harmonic transition-state theory on rev-vdW-DF2 gives the reaction Ru(cod)(CO)3* → Ru(CO)3* + cod* on Ru(0001) precovered with 7.5 CO per nm² (1.59 nm² cell, cod: 1,5-cyclooctadiene) (remark: this method missed its lab check on clean surfaces' barriers; only an estimate, as no saddle converged; may be too fast, as any rise to the separated fragments isn't counted) a log10(s_r) at 300 °C, with s_r the reactive sticking coefficient without blocking by the layer of 0.0.

harmonic transition-state theory on RPBE//rev-vdW-DF2 gives the surface reaction Si2Cl6(ads) → SiCl2SiCl3(ads) + Cl(ads) on Co/Si-terminated CoSi(100) with 13.7 Si adatoms per nm² (simulation cell of 1.17 nm² in the surface plane) (remark: may be too fast, as any rise to the separated fragments isn't counted) a log10 of the reactive sticking coefficient at 300 °C of -16.8.

harmonic transition-state theory on r²SCAN+rVV10//rev-vdW-DF2 predicts that the surface reaction CH3CH2OH* → CH3CH2O* + H* over Ir(111) in the presence of 3.1 adsorbed acac groups per nm² (1.61 nm² cell, acac: acetylacetonate) (remark: the same calculation in rev-vdW-DF2 missed its lab check on clean surfaces' barriers; the layer has a lower arrangement that the search missed; the layer rearranges into a lower form than its reference; the search may have missed a lower arrangement of the layer; any barrier to entering the layer is left out) has a log10(s_r) at 300 °C, with s_r the reactive sticking coefficient without blocking by the layer of -4.4.

harmonic transition-state theory on optB88-vdW//rev-vdW-DF2 gives the reaction CH3CH2I* → C2H5* + I* on Mo(110) precovered with 2.9 (CH3)3CN per nm² (1.75 nm² cell) (remark: the same calculation in rev-vdW-DF2 missed its lab check on clean surfaces' barriers; any barrier to entering the layer is left out) a log10(s_r) at 300 °C, with s_r the reactive sticking coefficient without blocking by the layer of 0.0.

harmonic transition-state theory on RPBE//rev-vdW-DF2 predicts that the splitting of surface-bound H2O2 into surface-bound OOH and H on the rhodium (111) surface already carrying 1.9 cyclopentadienyl ligands per square nanometer (simulation cell of 1.57 nm² in the surface plane) (remark: any barrier to entering the layer is left out; may be too fast, as any rise to the separated fragments isn't counted; a reactant or product has no intact minimum; further bonds break past the saddle) has a log10(s_r) at 300 °C, with s_r the reactive sticking coefficient without blocking by the layer of -6.6.

harmonic transition-state theory on r²SCAN+rVV10//rev-vdW-DF2 gives the reaction SiH3CH3* → SiH2CH3* + H* on Si-terminated IrSi(011) (axes b < a < c) precovered with 5.1 F per nm² (1.57 nm² cell) (remark: the same calculation in rev-vdW-DF2 missed its lab check on clean surfaces' barriers; any barrier to entering the layer is left out) a log10(s_r) at 300 °C, with s_r the reactive sticking coefficient without blocking by the layer of 0.0.

harmonic transition-state theory on RPBE//rev-vdW-DF2 gives the reaction Ni(acac)2* → Ni(acac)* + acac* on Ni/Si-terminated NiSi(111) precovered with 2.6 H per nm² (1.54 nm² cell, acac: acetylacetonate) (remark: the layer rearranges into a higher form than its reference, and a lower one may exist; the path may rise further; only an estimate, as no saddle converged; may be too fast, as any rise to the separated fragments isn't counted; DFT didn't follow the whole path) a log10(s_r) at 300 °C, with s_r the reactive sticking coefficient without blocking by the layer of -16.1.